We ran r2SCAN+rVV10 on CaAuSb [R3m] and found that its states at the Fermi level is 0.17 per eV per atom.